Computed values

[r2SCAN+rVV10] H-terminated Ge(100)-(2×1), one H per dimer atom, after substituting Cl for 1.6 H per nm², reaction H(surface) + HCl(g) → Cl(surface) + H2(g), periodic surface cell, 1.28 nm² in area (remark: this method missed its lab check on metals): avg. reaction energy, zero to current coverage = -0.70 eV, avg. reaction energy, initial coverage 0.8 nm⁻², final coverage as stated = -0.70 eV
[r2SCAN+rVV10] initially bare Si(111), with adatoms and rest atoms (2×2), after adsorbing 2.6 Cl per nm², reaction HCl(g) → Cl(surface) + 1/2 H2(g), 1.53 nm² cell (remark: this method missed its lab check on metals; a rebuilt layer, which a real surface needn't reach): avg. reaction energy, zero to current coverage = -1.93 eV